First-principles data

HfWO5 (space group Pmn21) (-1% uniaxial strain along [100]) was studied in RPBE, where its conduction-band effective mass equals 0.81 mₑ.